formula  symmetry  method  remark  energy of mixing from WMo2Co2 and WMo2Ru2 in the I4mm structure [meV/atom]
CoMo4Ru3W2  Amm2  SevenNet-l3i5 (machine-learned potential)  doubtful: the cell and its end members may not have kept one structure  -4.352